First-principles data

| Crystal | Case | Functional | ¹⁴N A-tensor eigenvalue of smallest magnitude [MHz] | Principal component of A(¹⁴N) with the second-largest magnitude [MHz] | Principal ¹⁴N hyperfine coupling constant of largest magnitude [MHz] | Core polarisation term of the ¹⁴N isotropic HFCC [MHz] |
|---|---|---|---|---|---|---|
| AlN | osmium-for-aluminum substitution, charge +3, spin 1, about C3v symmetry, nucleus: N with 1 Os at 1.86 Å and 3 Al at 2.00 to 2.03 Å, 1.86 Å from the atom with the most spin, mean of 3 alike | HSE06 | 0.44 | -4.43 | 5.15 | -3.43 |